CaPd2Sn (space group P63/mmc) | PBEsol | formation energy from the elements: -0.7 eV/atom
La3Al5SnO14 (space group P321, trigonal) | r2SCAN | formation energy from the elements: -3.4 eV/atom